compound; space group; method; result
Be₂O₅SiSr; P31c; DFT (r2SCAN); magnetic moment 0.00 μB per atom
potassium platinum oxide K₂PtO₂; I4/mmm; hybrid DFT (HSE06); theoretical band gap 2.37 eV
CsCuS₃Te(201) surface; P2₁3; r²SCAN+rVV10; surface energy 0.33 J/m²
CdZn2BeTe4; I-42m; r²SCAN+rVV10; "density 5.65 g/cm³; energy above competing phases 9 meV/atom; cohesive energy 2.81 eV/atom"